{"compound": "InGaZnO₄ (amorphous, quench rate = 3 K/ps)", "system": "O atom (bonded to 2 In and 2 Ga; 3.39 Å from the defect) at an O vacancy (charge 0; the missing O was bonded to 1 In, 1 Ga and 2 Zn; nearest metals Ga at 1.5 Å, Zn at 1.5 Å, In at 2.2 Å, Zn at 2.5 Å and Zn at 3.6 Å)", "method": "r²SCAN", "remark": "such values missed their lab check; a learned potential made the glass", "C_Q (e²qQ/h) of ¹⁷O [MHz]": -1.83, "EFG asymmetry parameter η": 0.85}